Computed values

[TASK on r²SCAN geometries] 4H-SiC (P63mc) with Tl on 2.78% of the Si sites (1.3×10²¹ cm⁻³), periodic array of neutral dopants, site beside 4 C (hexagonal), at the undoped r2SCAN lattice, site symmetry 3m, no spin-orbit coupling (remark: not checked against measurements; another form is close in energy, and other methods may prefer it; its carriers are neither clearly free nor bound; the valence band edge is ill-defined): calculated ⟨E⟩ − Ev of the majority-spin impurity band in the bandgap = 0.05 eV, calculated lower edge of the spin-up (majority) impurity band in the bandgap relative to EV = -0.15 eV, calculated majority-spin in-gap impurity band maximum above the valence band edge = 0.24 eV, electron filling of the in-gap majority-spin dopant band = 98 %, weight of the majority-spin in-gap impurity states on the Tl site = 13 %, in-gap IB weight on the NN atoms of Tl (majority spin, ↑) = 32 %
[LAK on r²SCAN geometries] Ta-doped rutile GeO2 (P42/mnm) with 6.25% of the Ge sites substituted (2.2×10²¹ cm⁻³), periodic charge-neutral doping, pristine r2SCAN lattice constants, SOC not included (remark: not checked against measurements): calculated ⟨E⟩ − Ev of the majority-spin impurity band in the bandgap = 3.13 eV, calculated lower edge of the spin-up (majority) impurity band in the bandgap relative to EV = 2.99 eV, calculated majority-spin in-gap impurity band maximum above the valence band edge = 3.21 eV, electron filling of the in-gap majority-spin dopant band = 99 %, weight of the majority-spin in-gap impurity states on the Ta site = 77 %, in-gap IB weight on the NN atoms of Ta (majority spin, ↑) = 4 %
[LAK on r²SCAN geometries] heavily doped GaAs (F-43m) with 3.12% substitution of Ga by Zr ([Zr] = 6.9×10²⁰ cm⁻³), periodic charge-neutral doping, pristine r2SCAN lattice constants, SOC not included (remark: not checked against measurements): calculated ⟨E⟩ − Ev of the majority-spin impurity band in the bandgap = 1.31 eV, calculated lower edge of the spin-up (majority) impurity band in the bandgap relative to EV = 1.20 eV, calculated majority-spin in-gap impurity band maximum above the valence band edge = 1.41 eV, electron filling of the in-gap majority-spin dopant band = 50 %, weight of the majority-spin in-gap impurity states on the Zr site = 70 %, in-gap IB weight on the NN atoms of Zr (majority spin, ↑) = 4 %
[TASK on r²SCAN geometries] heavily doped AlAs (F-43m) with 1.56% substitution of As by Ge ([Ge] = 3.4×10²⁰ cm⁻³), periodic charge-neutral doping, pristine r2SCAN lattice constants, SOC not included (remark: not checked against measurements; its carriers are neither clearly free nor bound; the valence band edge is ill-defined): calculated ⟨E⟩ − Ev of the majority-spin impurity band in the bandgap = 0.08 eV, calculated lower edge of the spin-up (majority) impurity band in the bandgap relative to EV = 0.04 eV, calculated majority-spin in-gap impurity band maximum above the valence band edge = 0.15 eV, electron filling of the in-gap majority-spin dopant band = 84 %, weight of the majority-spin in-gap impurity states on the Ge site = 18 %, in-gap IB weight on the NN atoms of Ge (majority spin, ↑) = 9 %
[HSE06 on r²SCAN geometries] Si3Ge in the P-4m2 structure with 6.25% substitution of Ge by V (7.5×10²⁰ cm⁻³), ordered-alloy model without spin-orbit coupling, periodic arrangement of neutral dopant atoms, undoped bulk r2SCAN cell dimensions (remark: not checked against measurements): calculated ⟨E⟩ − Ev of the majority-spin impurity band in the bandgap = 1.02 eV, calculated lower edge of the spin-up (majority) impurity band in the bandgap relative to EV = 0.76 eV, calculated majority-spin in-gap impurity band maximum above the valence band edge = 1.17 eV, electron filling of the in-gap majority-spin dopant band = 0.0 %, weight of the majority-spin in-gap impurity states on the V site = 74 %, in-gap IB weight on the NN atoms of V (majority spin, ↑) = 3 %
[TASK on r²SCAN geometries] R3m InGaZnO4 with 11.1% of the Ga atoms replaced by Se (1.4×10²¹ cm⁻³), crystal with separate Ga and Zn layers, neutral dopants in a periodic supercell, undoped r2SCAN lattice parameters, Cs site symmetry, without SOC (remark: not checked against measurements; another form is close in energy, and other methods may prefer it): calculated ⟨E⟩ − Ev of the majority-spin impurity band in the bandgap = 0.91 eV, calculated lower edge of the spin-up (majority) impurity band in the bandgap relative to EV = 0.86 eV, calculated majority-spin in-gap impurity band maximum above the valence band edge = 0.94 eV, electron filling of the in-gap majority-spin dopant band = 100 %, weight of the majority-spin in-gap impurity states on the Se site = 44 %, in-gap IB weight on the NN atoms of Se (majority spin, ↑) = 37 %
[TASK on r²SCAN+rVV10 geometries] 2H-MoTe2 (P63/mmc) with Hf on 4.17% of the Mo sites (5.4×10²⁰ cm⁻³), bulk layered crystal, periodic array of neutral dopants, at the undoped r2SCAN+rVV10 lattice, site symmetry mm2, no spin-orbit coupling (remark: not checked against measurements; another form is close in energy, and other methods may prefer it): calculated ⟨E⟩ − Ev of the majority-spin impurity band in the bandgap = 0.73 eV, calculated lower edge of the spin-up (majority) impurity band in the bandgap relative to EV = 0.55 eV, calculated majority-spin in-gap impurity band maximum above the valence band edge = 0.82 eV, electron filling of the in-gap majority-spin dopant band = 0.0 %, weight of the majority-spin in-gap impurity states on the Hf site = 1 %, in-gap IB weight on the NN atoms of Hf (majority spin, ↑) = 7 %
[TASK on r²SCAN geometries] heavily nitrogen-doped 4H-SiC (P6_3mc) with 0.781% silicon-site substitution (3.8×10²⁰ cm⁻³), ordered array of neutral impurities on quasi-cubic (k) sites, 4 nearest-neighbor C, pure host's r2SCAN lattice, local symmetry C1h, spin-orbit coupling neglected (remark: not checked against measurements; another form is close in energy, and other methods may prefer it): calculated ⟨E⟩ − Ev of the majority-spin impurity band in the bandgap = 1.05 eV, calculated lower edge of the spin-up (majority) impurity band in the bandgap relative to EV = 0.93 eV, calculated majority-spin in-gap impurity band maximum above the valence band edge = 1.12 eV, electron filling of the in-gap majority-spin dopant band = 100 %, weight of the majority-spin in-gap impurity states on the N site = 34 %, in-gap IB weight on the NN atoms of N (majority spin, ↑) = 33 %